Compound & Space group & System & Theory & Result \\
\hline
MoRu (11-20) surface & P-6m2 & 8.2 Å slab & GGA-PBEsol & E_surf 2.97 J/m² \\
ordered LiSe₀.₂₅S₀.₇₅ & P3m1 & - & PBE0@PBE & calculated VBM–CBM gap 2.39 eV \\
CaCdF₄ (1 0 1) surface & P4/mmm & 6.4 Å slab & GGA-PBE & IP 8.01 eV \\
Ag2BrI & C2/m & - & PET-OMat-S (machine-learned potential) & cell volume per atom 27.1 Å³ per atom \\